rhombohedral CdNiS2 (R3m) was studied in DFT-r2SCAN, where its total magnetic moment per atom equals 0.4 μB per atom.
Sn4GeSe10 (P-3m1) (+2.4% uniaxial strain along [1-100]) was studied in PBE+D3(BJ), where its mean strain normal to the load axis equals -0.836 %.
Within DFT-r2SCAN, orthorhombic PtSi (Pnma) is found to have a largest Pt–ligand distance in the first coordination shell of 2.927 Å.
Within DFT-PBEsol, tetragonal Os2Si2Th (I4/mmm) (uniaxial strain ∥ [001]: +3%, transverse dimensions constant) (remark: without LO-TO splitting) is found to have a top zone-centre optical mode of 382 cm⁻¹.